Simulation summary

According to LDA, ordered Ge0.25Si0.75O2 (space group No. 65) ((001) in-plane biaxial strain of +1.6%) has a CBM effective mass of 0.47 m_e. At the PBE level, CuGaTi2O6 (space group No. 146) (uniaxial [1-100] strain of -0.8%) (remark: doubtful) shows a CBM effective mass of 2.73 m_e. According to PBE+D3(BJ), B6N5P (space group No. 187) has a CBM effective mass of 0.10 m_e. At the PBEsol level, Sn2ZrSiO6 (space group No. 38) shows a CBM effective mass of 0.31 m_e. According to LDA, Ba2BiTaO6 (space group No. 38) (at the lattice parameters of Pb2BiTaO6) has a CBM effective mass of 1.05 m_e. At the optB88-vdW level, LaYO3 (space group No. 156) shows a CBM effective mass of 1.09 m_e. At the PBEsol level, ordered Mg0.75Zn0.25Se (space group No. 166) (under 6 GPa pressure) shows a CBM effective mass of 0.26 m_e. According to r2SCAN, Ca2WTeO8 (space group I-4) has a CBM effective mass of 1.17 m_e.